Calculations on tetragonal CrMoO6 (#123) (on the lattice of WMoO6) with r²SCAN yield a density of states within about 0.2 eV of the Fermi level of 0.505 states/eV per atom and a largest spin moment on one atom of 1.565 μB.
With GGA-PBEsol, we obtain for Ba4SiGe3 (Cm) (+0.8% uniaxial strain along [010]) a density of states within about 0.2 eV of the Fermi level of 0.349 states/eV per atom, an energy relative to the unstrained cell of 0.357 meV/atom and a uniaxial stress, positive in tension of 0.464 GPa.
Calculations on tetragonal InAu2Sb (#123) (+1% uniaxial strain along [100]) with MN15-L yield a density of states within about 0.2 eV of the Fermi level of 0.410 states/eV per atom and a mean Fermi velocity of 10.45 10⁵ m/s.
With LDA (VWN), we obtain for cubic PuPt (#221) a density of states within about 0.2 eV of the Fermi level of 3.749 states/eV per atom, a mean Fermi velocity of 1.420 10⁵ m/s, a spin polarisation near the Fermi level of 88.21 % and a largest spin moment on one atom of 4.827 μB.
Calculations on orthorhombic VFeCoPt (#47) with WC (remark: doubtful) yield a density of states within about 0.2 eV of the Fermi level of 0.604 states/eV per atom, a mean Fermi velocity of 3.194 10⁵ m/s, a spin polarisation near the Fermi level of -50.49 % and a largest spin moment on one atom of 2.038 μB.
Calculations on C49 zirconium disilicide (-1% biaxial strain in the (010) plane) with GGA-PBEsol yield a density of states within about 0.2 eV of the Fermi level of 0.236 states/eV per atom, an energy relative to the unstrained cell of 3.355 meV/atom and a mean in-plane stress, positive in tension of -3.228 GPa.
With MN12-L, we obtain for tetragonal TiPt2Al5 (#139) (-1.2% uniaxial strain along [100]) a density of states within about 0.2 eV of the Fermi level of 0.270 states/eV per atom.
Calculations on monoclinic HfZrTiTe6 (#8) (+2% uniaxial strain along [010]) with LDA yield a density of states within about 0.2 eV of the Fermi level of 0.366 states/eV per atom.
With r²SCAN, we obtain for orthorhombic Nb2Co2Al (#71) a density of states within about 0.2 eV of the Fermi level of 0.939 states/eV per atom.
Calculations on rhombohedral PtAu2AgIn2 (#160) (at 1.5 GPa) with HSE yield a density of states within about 0.2 eV of the Fermi level of 0.313 states/eV per atom.
Calculations on tetragonal In2Al3N4P (#119) with TM yield a density of states within about 0.2 eV of the Fermi level of 0.061 states/eV per atom.
With r²SCAN, we obtain for hexagonal SrAg3Al2 (#191) (+1.5% uniaxial strain along [0001]) a density of states within about 0.2 eV of the Fermi level of 0.439 states/eV per atom, an energy relative to the unstrained cell of 1.333 meV/atom and a uniaxial stress, positive in tension of 1.354 GPa.
Calculations on tetragonal V5Pd (#123) (-0.8% biaxial strain in the (001) plane) with OFR2 yield a density of states within about 0.2 eV of the Fermi level of 1.082 states/eV per atom.
With v2-sregTM, we obtain for tetragonal Mn5Si2Al (#139) (on the lattice of Mn5Ga2Al) a density of states within about 0.2 eV of the Fermi level of 0.441 states/eV per atom, a spin polarisation near the Fermi level of -7.12 % and a largest spin moment on one atom of 1.993 μB.
Calculations on Ti6PdIn (Pm-3) (at 1.5 GPa) with HISS yield a density of states within about 0.2 eV of the Fermi level of 0.545 states/eV per atom.
Calculations on BaZn2Bi2 (I4/mmm) (+1% uniaxial strain along [110]) with revTPSS yield a density of states within about 0.2 eV of the Fermi level of 0.257 states/eV per atom.
With revTPSS, we obtain for cubic MgAu2Ga (#225) a density of states within about 0.2 eV of the Fermi level of 0.278 states/eV per atom.
Calculations on orthorhombic PdAg2Se (#63) with MN15-L yield a density of states within about 0.2 eV of the Fermi level of 0.116 states/eV per atom.
Calculations on orthorhombic Ta2Nb2Ru5 (#71) with HSE yield a density of states within about 0.2 eV of the Fermi level of 0.620 states/eV per atom.
With GAM, we obtain for rhombohedral GaSb2Se (#160) (+3.6% shear strain between [0001] and [11-20]) a density of states within about 0.2 eV of the Fermi level of 0.401 states/eV per atom and a mean Fermi velocity of 5.431 10⁵ m/s.
With MS-PBEl, we obtain for rhombohedral W2CoNiSi2 (#166) a density of states within about 0.2 eV of the Fermi level of 0.723 states/eV per atom.
With GGA-PBEsol, we obtain for tetragonal WPd6Ga (#123) (-2% biaxial strain in the (100) plane) a density of states within about 0.2 eV of the Fermi level of 0.680 states/eV per atom, an energy relative to the unstrained cell of 11.46 meV/atom and a mean in-plane stress, positive in tension of -6.363 GPa.
Calculations on tetragonal Zr6RuRh (#139) with LDA yield a density of states within about 0.2 eV of the Fermi level of 1.033 states/eV per atom.
With SCAN, we obtain for tetragonal AgPd5AlGa (#107) a density of states within about 0.2 eV of the Fermi level of 0.363 states/eV per atom.
Calculations on Mg2NiCd (Fm-3m) with HSE12s yield a density of states within about 0.2 eV of the Fermi level of 0.302 states/eV per atom, a mean Fermi velocity of 11.41 10⁵ m/s, a shear modulus (Hill average) of 24.53 GPa, a Young's modulus (Hill average) of 65.60 GPa, an elastic constant C11 of 78.52 GPa and an elastic constant C12 of 61.36 GPa.
With GGA-PBEsol, we obtain for cubic RuPtP (#216) a density of states within about 0.2 eV of the Fermi level of 0.341 states/eV per atom and a mean Fermi velocity of 8.489 10⁵ m/s.
Calculations on SrTiNiAs2 (I-4m2) with LDA yield a density of states within about 0.2 eV of the Fermi level of 0.222 states/eV per atom.
With GGA-PBEsol, we obtain for Hf5MnRh4 (P4/mmm) (remark: doubtful) a density of states within about 0.2 eV of the Fermi level of 0.744 states/eV per atom.
With r²SCAN, we obtain for tetragonal BaAgGa3 (#107) a density of states within about 0.2 eV of the Fermi level of 0.399 states/eV per atom.
With GGA-PBEsol, we obtain for Ta2NbMo3 (R-3m) (on the lattice of Hf2NbMo3) a density of states within about 0.2 eV of the Fermi level of 0.740 states/eV per atom, a shear modulus (Hill average) of 62.40 GPa, a Young's modulus (Hill average) of 168.5 GPa, an elastic constant C11 of 279.6 GPa, an elastic constant C12 of 156.3 GPa and an elastic constant C13 of 135.9 GPa.
Calculations on tetragonal LaMnTiGe2 (#119) with GGA-PBEsol yield a density of states within about 0.2 eV of the Fermi level of 0.621 states/eV per atom, a spin polarisation near the Fermi level of -40.59 %, a largest spin moment on one atom of 2.361 μB, a magnetocrystalline anisotropy (positive for an easy axis) of 0.037 meV/atom, a magnetocrystalline anisotropy per volume (positive for an easy axis) of 0.320 MJ/m³ and an orbital moment of the most magnetic element of 0.024 μB.
Calculations on rhombohedral Rh3PtCu (#160) (at 2.5 GPa) with GGA-PBEsol yield a density of states within about 0.2 eV of the Fermi level of 1.347 states/eV per atom.